- indium replacing silicon at site 4 (surrounded by 1 Ti and 4 Si) in atomic plane 2 of sample 19 of an amorphous Ti0.50Si0.50 contact on silicon: r2SCAN (our DFT code, unrelaxed) segregation energy with respect to a bulk site -0.94 eV, change in electron barrier height (ΔΦB,n) 0.316 eV
- O–Si⁴⁺–O hop of N around site 13 (∠Si–O–Si = 120° and 151°) in a-SiO2 with one VO: r2SCAN (VASP, on a learned potential's structure) ΔE of the hop -0.621 eV, activation energy for migration 5.15 eV